Simulation summary

When tetragonal TiMn2Al5 in I4/mmm, No. 139 is calculated with r2SCAN, the average energy of a set of vacancies is 1.59 eV.
We ran the study of doping limits (r2SCAN, against HSE06's band edges) on orthorhombic Sc2HfO5 in Pnma, No. 62 and found that its n-type dopability limit below the conduction-band minimum (CBM) is 1.23 eV and its p-type pinning energy relative to the VBM is 2.28 eV.
We ran r2SCAN+U on Ba3VO6 in Cmc21 (remark: the magnetic order is undecided) and found that its magnetic moment is 0.10 μ_B/atom.
We ran r2SCAN on Rb2Ti4O9 in C2/m (remark: without LO-TO splitting) and found that its ω_max(Γ) is 914 1/cm.